| compound | symmetry | case | method | remark | result |
|---|---|---|---|---|---|
| Mo-Mn-Fe-Al compound MoMnFeAl | P4mm | - | HSE | without LO-TO splitting | highest zone-center phonon frequency 397 cm-1 |
| potassium sodium magnesium arsenide (KNaMg2As2) | P4mm | - | PBE0 | - | bulk modulus 31 GPa |
| Ba-Sr-Cd compound Ba2SrCd2 | P-3m1 | - | r²SCAN | - | volume 43 Å³/atom |
| Sr2Ag3In | Cm | - | PET-MAD-S 1.6 (machine-learned potential) | - | shear modulus (Hill average) 16.99 GPa; Young's modulus (Hill average) 44.70 GPa; Poisson's ratio (Hill average) 0.316; longitudinal speed of sound in a polycrystal 3.144 km/s; transverse speed of sound in a polycrystal 1.631 km/s; elastic Debye temperature 182.1 K |
| Zn2GeSiN4 | I-42m | -3% [001] uniaxial strain | r²SCAN | - | energy relative to the unstrained cell 6.304 meV/atom; uniaxial stress, positive in tension -5.983 GPa |
| lead cadmium sulfide (PbCdS2) | P3m1 | - | r²SCAN+rVV10 | - | volume 25 Å³/atom |
| RuGe2Al6 | P-62m | - | rev-vdW-DF2 | doubtful: it includes the strain energy of another functional's geometry | formation energy -0.2 eV/atom |
| stannite Cu2ZnSiTe4 | I-42m | +2.4% biaxial strain in the (100) plane | LDA | without LO-TO splitting | highest zone-center phonon frequency 346 cm-1 |
| layered LiMoO2 | R-3m | - | vdW-DF3-opt1 | - | density of states within about 0.2 eV of the Fermi level 0.246 states/eV per atom; mean Fermi velocity 6.514 10⁵ m/s |
| Al3GaSb2Bi2 | Fmm2 | uniaxial [010] strain of -3%, laterally clamped | r²SCAN | without LO-TO splitting | highest zone-center phonon frequency 331 cm-1 |
| half-Heusler ScPdSb | - | - | WC | - | volume 21 Å³/atom |
| InB4PSb2As2 | P1 | - | GGA-PBEsol | - | hole mass (harmonic mean over directions) 0.247 m_e; shear modulus (Hill average) 78.22 GPa; Young's modulus (Hill average) 187.8 GPa; highest zone-centre vibration of the computed cell 655.0 cm⁻¹; energy of mixing from InB4PSb4 and InB4PAs4 in the I-4 structure 23.53 meV/atom; Poisson's ratio (Hill average) 0.200 |
| CsClF6 | R-3m | - | LDA | - | bulk modulus 22 GPa |
| Mn-Al compound MnAl | P4/mmm | - | LDA | without LO-TO splitting | highest zone-center phonon frequency 357 cm-1 |
| gold iridium telluride (AuIrTe2) | R-3m | - | GGA-PBEsol | without LO-TO splitting | highest zone-center phonon frequency 226 cm-1 |
| SrCuRuGe2 | I-4m2 | - | HISS | without LO-TO splitting | highest zone-center phonon frequency 244 cm-1 |